According to r²SCAN, the (103) surface of NdFe2Si2 (space group I4/mmm) (ending in Fe over Si) has a surface energy of 1.47 J/m². At the r²SCAN with HSE06 band edges level, a P substitutional on S in KTaS<sub>5</sub> (space group P2<sub>1</sub>/c) (Wyckoff 4e, x = 0.45, y = 0.08, z = 0.05) shows a zero phonon line (electron capture at charge 0) of 1.42 eV, a relaxation energy (electron capture at charge 0) of 0.69 eV, a mean phonon energy (electron capture at charge 0) of 22 meV, a lower bound on the Huang Rhys factor (electron capture at charge 0) of 31.9, a classical barrier to nonradiative capture (electron capture at charge 0) of 0.19 eV and an emission peak if radiative (electron capture at charge 0) of 0.73 eV. According to r²SCAN, the (101) surface of tetragonal CaTiO3 (space group I4/mcm) (ending in half a plane of CaO over O) has a tensile surface stress averaged over directions of -0.9 N/m. According to r²SCAN, Sc<sub>2</sub>Rh<sub>2</sub>Ga<sub>3</sub> (31-1) (space group C2/m) (outermost layer Rh, subsurface Sc) has a surface energy of 1.36 J/m². According to r²SCAN, the (110) surface of Pr2Pd2In (space group P4/mbm) (ending in half a plane of Pr over 2 In and, on the other side, ending in half a plane of Pr over Pd) has a mean surface energy of 1.18 J/m² and a mean tensile surface stress averaged over directions of 0.8 N/m. At the r²SCAN level, sulvanite-type Cu<sub>3</sub>VSe<sub>4</sub> (110) (outermost layer a half-occupied layer of Cu<sub>2</sub>Se<sub>2</sub>, subsurface CuVSe<sub>2</sub>) shows an empty surface states below conduction bottom of 0.13 eV and a tensile surface stress averaged over directions of 0.1 N/m. According to r²SCAN, InMo<sub>6</sub>S<sub>8</sub> Chevrel phase (11-20) (outermost layer S, subsurface S) has a work function of 5.32 eV. According to r²SCAN, Bi<sub>3</sub>PdO<sub>7</sub> (111) (space group C222<sub>1</sub>) (outermost layer O, subsurface Pd and, on the other side, outermost layer O, subsurface O and Bi) has a mean surface energy of 0.65 J/m² and a mean tensile surface stress averaged over directions of 0.1 N/m.